First-principles data

crystal  space group  case  functional  remark  result  measured
Sb₂O₅  C2/c  -  diffusion Monte Carlo on cohesion (with LDA's fixed nodes, against r2SCAN)  -  DMC correction to E_coh 0.07 eV atom⁻¹  -
B2 CoGa  Pm3̄m  -  r2SCAN  -  heat of formation -0.19 eV atom⁻¹  formation enthalpy = -71 kJ/mol (B2)
Cu2NiSnS4  Fmm2  -  r2SCAN  -  heat of formation -0.43 eV atom⁻¹  -
CaRu₂Si  Pmma  -  r2SCAN  the magnetic order is undecided  maximum on-site magnetic moment 0.97 μ_B; saturation magnetization 0.28 T; absolute spin polarisation at the Fermi level 22 %; min(E_non-FM) − E_FM 3.4 meV per magnetic atom  -
InTi₃N₃  P6₃/mmc  -  r2SCAN  -  heat of formation -1.37 eV atom⁻¹  -
Zr₂AuIn₂  P4₂/mmc  -  r2SCAN  -  computed electronic band gap 0.00 eV  -
BaMnSc₂S₅  Amm2  -  r2SCAN  -  maximum on-site magnetic moment 4.19 μ_B; saturation magnetization 0.00 T; min(E_non-FM) − E_FM -167 meV per magnetic atom  -
NbNiAs(112) surface  Pnma  no spin  PBEsol  -  vacuum work function 4.54 eV  -
NiHfSe₄  P1̄  -  r2SCAN+rVV10  -  cell volume per atom 21.6 A^3/atom  -
Ba2GeSiP4  P1  -  r2SCAN  -  cell volume per atom 26.2 A^3/atom  -
ordered Mg₀.₅Zn₀.₅PtS₂  P4̄m2  -  r2SCAN+rVV10  -  heat of formation -0.76 eV atom⁻¹  -
SrCaSi  Pnma  -  r2SCAN  -  ρ 2.85 g/cm³; decomposition energy ΔE_d (compound minus competing phases) -20 meV atom⁻¹; cohesive energy E_c 3.40 eV atom⁻¹  -